{"formula": "Ga diffusion along the Σ5 (210)[001] symmetric tilt grain boundary in fcc Cu", "xc": "r²SCAN", "remark": "this method missed its lab check", "segregation energy relative to the most stable site in bulk Cu (negative = favourable) [eV]": -0.20}